First-principles data

| compound | space group | case | theory | remark | γ_surf [J/m2] | experiment |
|---|---|---|---|---|---|---|
| Ce1 Co1 Fe1 Ge2 | I-4m2 | (100) surface, d_slab = 8.0 Å | PBE | doubtful: it includes the strain energy of another functional's geometry | 1.68 | - |
| B2 CoAl | Pm-3m | (110) surface, 12.0 Å film | MACE-MPA-0 (machine-learned potential) | - | 2.10 | - |
| tungsten | Im-3m | (111) surface, d_slab = 4.6 Å | PBE | doubtful: it includes the strain energy of another functional's geometry | 3.53 | W (Im-3m): mean surface energy 2.9 J/m² |
| α-V2O5 | Pmmn | (010) surface, 17.5 Å film | PBE+U | doubtful: it includes the strain energy of another functional's geometry | 0.48 | - |
| Cu2 Sb2 Sr1 | P4/nmm | (110) surface, d_slab = 9.0 Å | optB86b-vdW | doubtful: it includes the strain energy of another functional's geometry | 0.79 | - |
| Cr2GaC MAX phase | P63/mmc | (10-10) surface, 12.3 Å film | r²SCAN | doubtful: it includes the strain energy of another functional's geometry | 2.11 | - |
| Ge1 S1 Sn1 Te1 | R3m | (11-20) surface, d_slab = 8.2 Å | PET-OMAD-S (machine-learned potential) | - | 0.27 | - |
| L12 PdPt3 | - | (111) surface, d_slab = 6.9 Å | PBE | - | 1.55 | - |
| hcp copper | - | (10-10) surface, d_slab = 6.6 Å | r²SCAN | doubtful: it includes the strain energy of another functional's geometry | 1.59 | Cu (Fm-3m): mean surface energy 1.72 J/m² (solid at melting point) |
| C2 Hf1 Si1 | P3m1 | (11-20) surface, d_slab = 6.7 Å | PBE | - | 1.53 | - |
| Ge1 N4 Si2 | P21/m | (010) surface, d_slab = 4.4 Å | PBEsol | doubtful: it includes the strain energy of another functional's geometry | 2.80 | - |
| Mo1 W1 | Cmmm | (100) surface, d_slab = 9.4 Å | PBEsol | - | 3.94 | - |
| PtNiSi2 | Pmc21 | (010) surface, 11.5 Å film | r²SCAN | - | 2.19 | - |
| Ge1 Pb1 | F-43m | (110) surface, d_slab = 11.4 Å | PET-OMat-S (machine-learned potential) | - | 0.46 | - |
| CsCl-type cesium auride | - | (110) surface, d_slab = 6.2 Å | PET-OMAD-S (machine-learned potential) | - | 0.16 | - |
| In2Ga3As5 | R3m | (11-20) surface, 6.2 Å film | r²SCAN | doubtful: it includes the strain energy of another functional's geometry | 0.64 | - |
| As1 Hg2 I1 | R3m | (11-20) surface, d_slab = 8.9 Å | AM05 | doubtful: it includes the strain energy of another functional's geometry | 0.04 | - |
| Ge1 Pd2 Si1 | Pmn21 | (100) surface, d_slab = 3.5 Å | PBE | - | 1.08 | - |
| fcc iridium | - | (001) surface, d_slab = 17.3 Å | WC | doubtful: it includes the strain energy of another functional's geometry | 3.30 | - |
| Bi1 In1 Ni2 | Pmn21 | (100) surface, d_slab = 4.0 Å | PBEsol | - | 0.88 | - |
| Al4 As1 P2 Sb1 | Cm | (010) surface, d_slab = 4.1 Å | PBE | - | 0.53 | - |
| Ca2CuO2Cl2 | I4/mmm | (100) surface, 5.7 Å film | MACE-MPA-0 (machine-learned potential) | - | 0.88 | - |
| Na1 Sb1 Se1 Te1 | R3m | (11-20) surface, d_slab = 10.6 Å | PBEsol | - | 0.44 | - |
| D022 VNi3 | I4/mmm | (100) surface, d_slab = 5.2 Å | PBEsol | - | 3.06 | - |
| Ga1 In2 | Fmmm | (010) surface, d_slab = 4.8 Å | PET-OMAD-S (machine-learned potential) | doubtful | 0.49 | - |
| Fe1 Ni1 | P-6m2 | (11-20) surface, d_slab = 7.4 Å | PET-OMat-S (machine-learned potential) | - | 2.42 | - |
| C1 N1 Nb1 Zr1 | P4/mmm | (110) surface, d_slab = 9.1 Å | rSCAN | doubtful: it includes the strain energy of another functional's geometry | 1.39 | - |
| cesium hexafluorobismuthate | R-3 | (11-20) surface, d_slab = 4.0 Å | PBE | doubtful: it includes the strain energy of another functional's geometry | 0.08 | - |
| MnP-type tungsten phosphide | Pnma | (100) surface, d_slab = 8.5 Å | PBEsol | - | 2.53 | - |
| Bi1 Ga1 In1 Sb1 | R3m | (11-20) surface, d_slab = 9.1 Å | PBE+D3(BJ) | doubtful: it includes the strain energy of another functional's geometry | 0.46 | - |
| Al2 Ga1 P3 | P3m1 | (11-20) surface, d_slab = 3.8 Å | PET-OMAD-S (machine-learned potential) | - | 0.81 | - |
| khatyrkite (Al2Cu) | - | (101) surface, d_slab = 3.8 Å | PBEsol | - | 1.35 | - |